Ca2IrSi2 [Immm]
functional: r2SCAN
enthalpy of formation: -0.79 eV atom⁻¹

BaRh5SnGe2 [Cmcm]
functional: r2SCAN
enthalpy of formation: -0.54 eV atom⁻¹

Rb3VO4 [Cc]
functional: r2SCAN
enthalpy of formation: -2.31 eV atom⁻¹

LiCo2SnO6 [C2/m]
functional: PBE
enthalpy of formation: -1.27 eV atom⁻¹

SrMn(PO4)2 [C2/c]
functional: r2SCAN+U
enthalpy of formation: -2.62 eV atom⁻¹

ZnNi2O4 [I4_1/a]
functional: r2SCAN+U
enthalpy of formation: -1.22 eV atom⁻¹

gallium antimonate (GaSbO4) [I4_1md]
functional: r2SCAN
enthalpy of formation: -1.80 eV atom⁻¹

CaZn(CO3)2 [R-3]
functional: PBE
enthalpy of formation: -1.84 eV atom⁻¹

LiRu2B2 [I4/mmm]
functional: r2SCAN
enthalpy of formation: -0.05 eV atom⁻¹

YPtSb [F-43m]
functional: r2SCAN+rVV10
enthalpy of formation: -1.34 eV atom⁻¹

Ta3VC4 [I4/mmm]
functional: r2SCAN
enthalpy of formation: -0.64 eV atom⁻¹

Ba2ScBi6 [Fm-3m]
functional: r2SCAN+rVV10
enthalpy of formation: -0.52 eV atom⁻¹